First-principles data

crystal; symmetry; system; functional; remark; result
non-crystalline InGaZnO4 formed by cooling at 3 kelvin per picosecond; -; "Zn atom (bonded to 4 O; 3.24 Å from the defect) at an O vacancy holding one H (charge -1; as H on metal; the missing O was bonded to 2 In and 1 Ga; nearest metals Ga at 1.5 Å, In at 1.8 Å, In at 2.3 Å, Zn at 3.1 Å and Zn at 3.2 Å)"; HSE06 on r²SCAN geometries; "such values missed their lab check; a learned potential made the glass; it may ionize in a larger cell; metals trap two of the electrons, and in HSE06 such forms are almost never as stable as charge +1"; quadrupole coupling C_Q of ⁶⁷Zn -19.8 MHz
wurtzite AlN; -; interstitial N (N_i), charge 0, spin 1/2, about Cs symmetry, nucleus: Al with 4 N at 1.83 to 1.88 Å, 1.83 Å from the atom with the most spin; DD-PBE0 on HSE06 geometries; -; "quadrupole coupling eQVzz/h of ²⁷Al 8.96 MHz; net spin on the atom (in its Voronoi cell) -0.003 electrons"
reaction Ru(CH2CHCHCH2)(PhEt)(g) + 24 O3(g) → Ru(s) + 12 CO2(g) + 8 H2(g) + 24 O2(g); -; PhEt: ethylbenzene; ωB97M-V with measured sublimation enthalpies; this method missed its lab check; reaction enthalpy at 298 K -95.58 eV
ferroelectric LiTaO3; R3c, #161; Ta-site Ru (Ru_Ta); r2SCAN; the spin is unsure; "unpaired electrons (charge -3) 0.0; local moment on the Ru atom (charge +2, in its PAW sphere) 0.68 μB; local moment on the Ru atom (charge +1, in its PAW sphere) 1.34 μB; local moment on the Ru atom (charge 0, in its PAW sphere) 2.03 μB; local moment on the Ru atom (charge -1, in its PAW sphere) 1.51 μB; local moment on the Ru atom (charge -2, in its PAW sphere) 0.83 μB"
nitrogen substituting for oxygen in amorphous indium gallium zinc oxide (In:Ga:Zn = 4:2:3); -; at an O site originally bonded to Zn at 1.94 Å, In at 2.12 Å, In at 2.24 Å, In at 2.28 Å, Fermi level at the conduction band minimum, against ½N2 and ½O2; DD-PBE0; "a learned potential made the glass; not checked against measurements, and a related check on crystals missed; one site in one model"; "formation energy (charge +1) 5.84 eV; formation energy (charge -1) 3.50 eV"
slab model of the tetragonal Hf0.5Zr0.5O2 (112) surface (P42/nmc, free-standing, 6 cation layers); -; indexed on a 3.6 × 3.6 × 5.2 Å cell, Hf and Zr in alternate planes, bare; PBEsol on r²SCAN+rVV10 geometries; not checked against measurements; energy of the crystal that it was cut from relative to the bulk monoclinic (P21/c) phase 106.6 meV per cation
Na3B20; Cmmm, #65; r2SCAN structure, axes c < a < b; HSE06; -; "ballistic conductance per area (across the (001) plane) 0.132 ×10¹⁵ S/m²; ballistic conductance per area (across the (100) plane) 0.264 ×10¹⁵ S/m²; ballistic conductance per area (across the (010) plane) 0.131 ×10¹⁵ S/m²; ballistic conductance per area (across the (110) plane) 0.254 ×10¹⁵ S/m²; ballistic conductance per area (across the (101) plane) 0.223 ×10¹⁵ S/m²; ballistic conductance per area (across the (011) plane) 0.137 ×10¹⁵ S/m²"
polar orthorhombic ZrO2 (space group Pca2_1) with 12.5% of the cations replaced by Ga and 6.25% of the anions replaced by F; -; stress-free, one quasi-random Zr28Ga4O60F4 cell, single domain, axis 1 the long one and 3 along the polarization as counted from fluorite; r2SCAN; not checked against measurements; "elastic constant C11 269 GPa; elastic constant C22 353 GPa; elastic constant C33 363 GPa; elastic constant C23 126 GPa; elastic constant C13 77 GPa; elastic constant C12 103 GPa"
diamond cubic Si; -; F–Al complex (F_i–Al_Si), charge 0, atom: F with 1 Si at 1.69 Å and 1 Al at 1.79 Å, part of the defect; HSE06 ΔSCF on r²SCAN geometries; "such values missed their lab check, which had only other elements; one k-point can split like atoms by about 0.3 eV"; core-level F 1s binding-energy shift (relative to interstitial F at charge +1) -0.69 eV
bare tungsten(110); -; "reaction Mo(NtBu)2(NMe2)2 → Mo(NtBu)(NMe2)2* + NtBu* (Mo(NtBu)2(NMe2)2 = bis(tert-butylimido)bis(dimethylamido)molybdenum) at a full inhibitor layer of acetylacetone (enol) (bound by Hacac → C5H7O2* + ½ H2; 2.7 per nm²), 1.48 nm² cell, gas at 10 Pa"; transition-state theory on rev-vdW-DF2//r²SCAN+rVV10; "not checked against measurements; from a constrained structure, not a true saddle; with estimated vibrations"; log10 of the rate constant of the reaction from the adsorbed state in s⁻¹ (250 °C) -72.6
rearranged form of bare monoclinic HfO2(001), after replacing 5.7 O per nm² by S; -; 1.05 nm² cell; r²SCAN+rVV10; a rebuilt layer, which a real surface needn't reach; "mean Bader charge before the modification (surface Hf bonded to 2 S of the added atoms) 2.65 e; mean Bader charge after the modification (surface Hf bonded to 2 S of the added atoms) 2.52 e; mean length of the intact back bonds to O before the modification (surface Hf bonded to 2 S of the added atoms) 2.138 Å; mean length of the intact back bonds to O after the modification (surface Hf bonded to 2 S of the added atoms) 2.137 Å"
gas-phase dissociative electron attachment e⁻ + InCl2(OEt) → InCl(OEt) + Cl⁻; -; -; r²SCAN-D4//ωB97X-D3(BJ); not checked against measurements; thermochemical threshold energy at 0 K 0.04 eV
amorphous ZrO2; -; reaction Zr-O + NH3 → Zr-NH2 + H-O of one molecule with one Zr-O bond, at one 2.02 Å bond picked as typical, with the attacked Zr bonded to 7 O, and the leaving O to 3 Zr at angles of 107° and 145° to the bond; transition-state theory on r²SCAN+rVV10; "not checked against measurements; a learned potential made the glass; other bonds change too; includes the molecule's move from another atom, where it may react more easily; rough, as the saddle's unstable mode wasn't resolved; the attacked bond doesn't fully break; no tunnelling or back reaction"; "log10 of the prefactor in s⁻¹ (including the zero-point term, 25 °C) 14.0; log10 of the prefactor in s⁻¹ (including the zero-point term, 400 °C) 13.6; log10 of the prefactor in s⁻¹ (including the zero-point term, 900 °C) 13.5"
pair of neutral Sr and W atoms in vacuum; -; lowest electronic state found, the interaction energy over the bare nuclei's repulsion; scalar-relativistic r²SCAN; not checked against measurements; "screening function (0.35 Å apart) 0.0823; screening function (0.4 Å apart) 0.0645; screening function (0.45 Å apart) 0.0512; screening function (0.5 Å apart) 0.0404; screening function (0.6 Å apart) 0.0254; screening function (0.7 Å apart) 0.0168"
CH3C(CH2)CH3* → CH3C(CH)CH3* + H* on the Si-terminated (10-11) surface of hexagonal MoSi2; -; -; optB88-vdW//rev-vdW-DF2; not checked against measurements; reaction energy (each species adsorbed separately) 0.20 eV
the reaction MoO2(acac)2* → MoO2(acac)* + acac* on Mo(321); -; acac: acetylacetonate; harmonic transition-state theory on optB88-vdW//rev-vdW-DF2; "the same calculation in rev-vdW-DF2 missed its lab check on barriers; the barrier may be far too high, as the path may not begin at the reactant's lowest pose; the saddle is mainly another motion than the bond's breaking"; "log10 of the forward rate constant in s⁻¹ (200 °C) 0.4; log10 of the forward rate constant in s⁻¹ (300 °C) 2.6; log10 of the forward rate constant in s⁻¹ (400 °C) 4.0; log10 of the backward rate constant in s⁻¹ (300 °C, per site at unit coverages) -15.0; log10 of the reaction probability per collision from the gas (300 °C) 0.0"